Calculated properties

Ag3BrCl3 (P21/m, no. 11) by r²SCAN+rVV10 -> hyperbolic bandwidth 1.19 eV, mean interband ε″ (800–2500 nm) 9.9
VRhGe (Pnma, no. 62) by DFT (r2SCAN) -> K0 168 GPa
La5Rh2Sb (I4/mcm, no. 140) by DFT (r2SCAN) -> bulk resistivity times mean free path along the axis where the product is largest 51.4 ×10⁻¹⁶ Ω m², transport spin polarization Pt -10 %
CaTaNbO6 (P-31c) by DFT (r2SCAN) -> effective mass of holes in the a–b plane 3.8 m_0, c-axis hole effective mass 3.2 m_0
Li3MnH7 (Cm, no. 8) by DFT (r2SCAN) -> formation energy from the elements -0.23 eV atom⁻¹
Na2Ru(NO)(NO2)4(OH)·2H2O (C2/m) by DFT (r2SCAN) -> ΔE_hull 85 meV atom⁻¹, cohesive energy 3.92 eV atom⁻¹, density 2.37 g/cc
V2P2O7 (C2/m) by r²SCAN+U -> largest sphere-integrated spin magnetisation 2.27 μB
RuRh2Au (P4/mmm, no. 123) by DFT (r2SCAN) -> electronic density of states N(EF) with SO coupling 0.87 per eV per atom